First-principles data

## AuCu₂GeTe₄ (P1)
DFT (PBEsol) results
calculated band gap: 0.00 eV

## Ta₈Co₂AlGa (P422), (001) plane strained biaxially by -3%
mBEEF results
calculated band gap: 0.00 eV